Calculated properties

## diamond(111), with one H on each top C atom, reaction C-H* + HfCl4 → C-HfCl3* + HCl (ligand exchange on a hydrogen-ended surface), 0.88 nm² cell
r²SCAN+rVV10 results
remark: not checked against measurements
forward reaction barrier from the adsorbed state: 3.67 eV
ΔETS with reactants at infinite separation as reference: 3.27 eV
activation energy of the reverse reaction starting from the adsorbed products: 1.08 eV
overall barrier height, largest energy difference between any state and a later, higher one, counting desorption: 3.67 eV

## clean TiN(100), reaction PhSH → SPh* + H* (by S-H scission, with the H going to the surface's N; PhSH = benzenethiol), cell footprint 1.16 nm²
RPBE//r²SCAN+rVV10 results
remark: r2SCAN+rVV10 missed its lab check on barriers
transition-state energy relative to the adsorbed state: 0.20 eV
ΔE‡ relative to the separated reactants: 0.51 eV

## amorphous InGaZnO4 with 6.9 OH per nm², reaction O-H* + O-SiH2Cl* → (O)2SiH2* + HCl (later ligand exchange; following O-H* + SiH2Cl2 → O-SiH2Cl* + HCl; the grafted Si is bonded to one O of the surface), 1.16 nm² cell
rev-vdW-DF2//r²SCAN+rVV10 results
remark: r2SCAN+rVV10 missed its lab check on barriers; may be largely strain; one patch of a glass that a learned potential made
activation energy: 0.69 eV
reverse barrier from an intermediate: 0.73 eV
overall barrier height, largest energy difference between any state and a later, higher one, counting desorption: 0.69 eV

## otherwise H-covered Si(001)-2×1, reaction SiH3CH3(g) → SiH2CH3* + H* (dissociative adsorption) at the two atoms of one dimer (bare Si and bare Si), 2.36 nm² cell
HSE06-D3(BJ)//r²SCAN+rVV10 results
remark: r2SCAN+rVV10 missed its lab check on barriers
forward reaction barrier from the adsorbed state: 0.22 eV
ΔETS with reactants at infinite separation as reference: -0.37 eV
reverse barrier height Eb,rev: 2.16 eV

## amorphous SiO2 with 4.1 OH per nm², reaction O-H* + RuCp2 → O-Ru(C5H5)* + CpH (RuCp2 = bis(cyclopentadienyl)ruthenium), 1.45 nm² cell
r²SCAN+rVV10 results
remark: this method missed its lab check on barriers; one patch of a glass that a learned potential made; the adsorbed and transition states count from slightly different forms of the surface; the reference surface relaxed to a lower form; the slab has a lower form
transition-state energy relative to the adsorbed state: 1.62 eV

## otherwise clean Si(001)-2×1, with one Ge atom in the nearest like top site that isn't bonded to the site, reaction BH2* → BH* + H* (decomposition of an adsorbed fragment; the group's H moves to a surface Si atom that is three or more bonds from its site, and its B atom bonds to a surface Si atom that is two bonds from its site) at the two atoms of one dimer (Si-BH2 and Si-H), 2.36 nm² cell
HSE06-D3(BJ)//r²SCAN+rVV10 results
remark: r2SCAN+rVV10 missed its lab check on barriers; a bare dimer is flat rather than buckled in some state; a spin crossing wasn't calculated; a structure isn't fully relaxed; the surface rearranged as it relaxed
activation energy: 1.97 eV
reverse barrier height Eb,rev: 2.42 eV

## β-Si₃N₄(0001) terminated with 6.0 NH₂ and 6.0 NH groups per nm², reaction N-H* + SiMe3(NMe2) → N-SiMe3* + HNMe2 (first ligand exchange), cell cross-section 1.50 nm² parallel to the surface
HSE06-D3(BJ)//r²SCAN+rVV10 results
remark: r2SCAN+rVV10 missed its lab check on barriers
forward reaction barrier from the adsorbed state: 1.61 eV
ΔETS with reactants at infinite separation as reference: 1.02 eV
activation energy of the reverse reaction starting from the adsorbed products: 1.90 eV
overall barrier height, largest energy difference between any state and a later, higher one, counting desorption: 1.61 eV

## adsorbate-free Si(001)-2×1 with one As atom on the nearest crystallographically similar top site not bonded to the site, reaction GeH4(g) → GeH3* + H* (dissociative adsorption) at the two atoms of one dimer (bare Si and bare Si), cell cross-section 2.36 nm² parallel to the surface
rev-vdW-DF2//r²SCAN+rVV10 results
remark: r2SCAN+rVV10 missed its lab check on barriers
forward reaction barrier from the adsorbed state: 0.35 eV
ΔETS with reactants at infinite separation as reference: -0.01 eV
reverse barrier height Eb,rev: 2.22 eV